Task: estimate the r2SCAN result for RuTi₂Si [No. 157].
Answer: volumetric mass density 6.35 g/cm³, E_hull (compound itself excluded from the hull) 68 meV atom⁻¹, energy of cohesion 5.87 eV/atom and DOS at EF 0.38 per eV per atom

Q: What does r2SCAN give for GeMoO₄ [No. 2]?
A: The volumetric mass density is 6.40 g/cm³ and the E_hull (compound itself excluded from the hull) is 41 meV atom⁻¹.

Task: estimate the r2SCAN+U+rVV10 result for SnNi₂O₅ [No. 9].
Answer: volumetric mass density 6.37 g/cm³, E_hull (compound itself excluded from the hull) 180 meV atom⁻¹ and DOS at EF 0.09 per eV per atom

Q: What does r2SCAN+U give for LiMgZnCoMn2O8 [P43]?
A: The volumetric mass density is 4.78 g/cm³ and the E_hull (compound itself excluded from the hull) is 25 meV atom⁻¹.

Task: estimate the r2SCAN+rVV10 result for Pb3ZrO5 [Pca21].
Answer: volumetric mass density 8.33 g/cm³, E_hull (compound itself excluded from the hull) 41 meV atom⁻¹ and energy of cohesion 5.36 eV/atom

Task: estimate the r2SCAN result for Zr₃O [No. 182].
Answer: volumetric mass density 6.70 g/cm³, E_hull (compound itself excluded from the hull) 7 meV atom⁻¹, energy of cohesion 6.49 eV/atom and DOS at EF 0.69 per eV per atom

Q: What does r2SCAN give for RbLuS₂O₈ [No. 13]?
A: The volumetric mass density is 4.45 g/cm³, the E_hull (compound itself excluded from the hull) is -19 meV atom⁻¹ and the energy of cohesion is 5.06 eV/atom.

Task: estimate the r2SCAN result for Fe5Sn7 [I4mm].
Answer: volumetric mass density 7.88 g/cm³, E_hull (compound itself excluded from the hull) 156 meV atom⁻¹, energy of cohesion 3.69 eV/atom and DOS at EF 0.51 per eV per atom

Task: estimate the r2SCAN+U result for Cu2O(SeO3) [P41].
Answer: volumetric mass density 5.32 g/cm³ and E_hull (compound itself excluded from the hull) 58 meV atom⁻¹

Q: What does r2SCAN+U give for ZrRhGaO₅ [No. 55]?
A: The volumetric mass density is 6.74 g/cm³.

Task: estimate the r2SCAN result for AlGeBO₅ [No. 58].
Answer: volumetric mass density 4.08 g/cm³ and energy of cohesion 5.95 eV/atom

Q: What does r2SCAN+rVV10 give for Pt₂Ir₃P₂ [No. 63]?
A: The volumetric mass density is 16.64 g/cm³, the energy of cohesion is 6.30 eV/atom and the DOS at EF is 0.449 per eV per atom.

Q: What does r2SCAN+U give for AlFe₃O₆ [No. 33]?
A: The volumetric mass density is 4.71 g/cm³ and the E_hull (compound itself excluded from the hull) is 39 meV atom⁻¹.

Q: What does r2SCAN+U give for TaScMgO₅ [No. 14]?
A: The volumetric mass density is 5.44 g/cm³.

Task: estimate the r2SCAN+rVV10 result for Cu2Ga2TaSe5 [P-3m1].
Answer: volumetric mass density 6.70 g/cm³, E_hull (compound itself excluded from the hull) 177 meV atom⁻¹, energy of cohesion 4.08 eV/atom and DOS at EF 0.14 per eV per atom

Q: What does r2SCAN give for NbAgO₄ [No. 2]?
A: The volumetric mass density is 4.99 g/cm³, the E_hull (compound itself excluded from the hull) is 84 meV atom⁻¹ and the energy of cohesion is 5.11 eV/atom.

Q: What does r2SCAN give for Ruddlesden-Popper strontium orthostannate [No. 139]?
A: The volumetric mass density is 5.72 g/cm³ and the energy of cohesion is 5.24 eV/atom.

Task: estimate the PBEsol result for Zn11Cr4TiN16 [P-4].
Answer: volumetric mass density 5.56 g/cm³ and DOS at EF 0.26 per eV per atom

Task: estimate the r2SCAN result for Co₁₀GeB₃ [No. 225].
Answer: volumetric mass density 8.36 g/cm³, E_hull (compound itself excluded from the hull) 61 meV atom⁻¹, energy of cohesion 5.06 eV/atom and DOS at EF 1.08 per eV per atom

Task: estimate the r2SCAN result for Ca2LaSe [P4/nmm].
Answer: volumetric mass density 3.44 g/cm³, energy of cohesion 3.73 eV/atom and DOS at EF 0.629 per eV per atom

Task: estimate the r2SCAN+rVV10 result for HfGa₂ZnS₆ [No. 2].
Answer: volumetric mass density 4.58 g/cm³, E_hull (compound itself excluded from the hull) 29 meV atom⁻¹ and energy of cohesion 4.43 eV/atom

Q: What does r2SCAN give for CoNbB [No. 59]?
A: The volumetric mass density is 8.21 g/cm³, the E_hull (compound itself excluded from the hull) is 19 meV atom⁻¹, the energy of cohesion is 6.33 eV/atom and the DOS at EF is 0.31 per eV per atom.

Task: estimate the r2SCAN result for SrIn2ZrN4 [R3m].
Answer: volumetric mass density 6.40 g/cm³, E_hull (compound itself excluded from the hull) 43 meV atom⁻¹ and energy of cohesion 4.72 eV/atom

Q: What does r2SCAN+rVV10 give for CdI₂Cl₃ [No. 2]?
A: The volumetric mass density is 4.08 g/cm³, the E_hull (compound itself excluded from the hull) is 72 meV atom⁻¹ and the energy of cohesion is 2.09 eV/atom.

Q: What does r2SCAN give for ZnAl2Se4 [Cm]?
A: The volumetric mass density is 3.57 g/cm³, the E_hull (compound itself excluded from the hull) is 154 meV atom⁻¹ and the energy of cohesion is 3.52 eV/atom.
In the lab, ZnAl2Se4 (I-4) shows a density of 4.37 g/cm³ (direct experimental density, not x-ray).

Q: What does r2SCAN give for ordered TiGe₀.₂₅Si₁.₇₅ [No. 2]?
A: The volumetric mass density is 4.42 g/cm³, the E_hull (compound itself excluded from the hull) is 21 meV atom⁻¹, the energy of cohesion is 5.13 eV/atom and the DOS at EF is 0.23 per eV per atom.

Q: What does r2SCAN give for NiFe₂ [No. 139]?
A: The volumetric mass density is 8.15 g/cm³, the E_hull (compound itself excluded from the hull) is 62 meV atom⁻¹, the energy of cohesion is 4.68 eV/atom and the DOS at EF is 1.08 per eV per atom.

Task: estimate the PBEsol result for ilmenite-type sodium niobate.
Answer: volumetric mass density 4.25 g/cm³ and E_hull (compound itself excluded from the hull) -46 meV atom⁻¹
As measured, NaNbO3 (orthorhombic, Pbcm) has a density of 4.55 g/cm³.

Task: estimate the r2SCAN result for Al2ZrN3 [Immm].
Answer: volumetric mass density 5.28 g/cm³, E_hull (compound itself excluded from the hull) 411 meV atom⁻¹, energy of cohesion 5.87 eV/atom and DOS at EF 0.14 per eV per atom

Q: What does r2SCAN+rVV10 give for Cr₂CuS₃Br [No. 166]?
A: The volumetric mass density is 4.50 g/cm³, the E_hull (compound itself excluded from the hull) is 22 meV atom⁻¹ and the energy of cohesion is 4.08 eV/atom.

Task: estimate the r2SCAN result for AgPd₅Ni₃ [No. 107].
Answer: volumetric mass density 10.87 g/cm³, E_hull (compound itself excluded from the hull) 29 meV atom⁻¹, energy of cohesion 4.15 eV/atom and DOS at EF 0.94 per eV per atom

Task: estimate the r2SCAN result for FeTi₁₅C₁₆ [No. 229].
Answer: volumetric mass density 5.00 g/cm³, E_hull (compound itself excluded from the hull) 62 meV atom⁻¹, energy of cohesion 7.01 eV/atom and DOS at EF 0.16 per eV per atom